Simulation summary

Formula; Symmetry; Functional; Result
CsCoO2; I-42d, #122; r2SCAN linear response; "width of the magnon spectrum calculated by linear response 131 meV; Curie-Weiss temperature from linear response -694 K; magnon velocity from linear response 46.0 km/s"
CuCo2FeS4; C2, #5; r2SCAN linear response; "width of the magnon spectrum calculated by linear response 154 meV; Curie-Weiss temperature from linear response -1003 K; magnon velocity from linear response 40.9 km/s; Néel temperature in the mean-field approximation (linear response) 917 K"
SrCoH3; Pm-3m, #221; r2SCAN linear response; "width of the magnon spectrum calculated by linear response 151 meV; Curie-Weiss temperature from linear response -861 K; magnon velocity from linear response 45.3 km/s"
CsFeO2; P2_12_12_1, #19; r2SCAN linear response; "width of the magnon spectrum calculated by linear response 190 meV; Curie-Weiss temperature from linear response -1577 K; magnon velocity from linear response 61.4 km/s"
Sr2VH2O2; I4/mmm, #139; r2SCAN linear response; "width of the magnon spectrum calculated by linear response 122 meV; Curie-Weiss temperature from linear response -730 K"
Li3Cu3O4; Cmmm, #65; r2SCAN linear response; "width of the magnon spectrum calculated by linear response 455 meV; Curie-Weiss temperature from linear response -288 K; magnon velocity from linear response 158.2 km/s"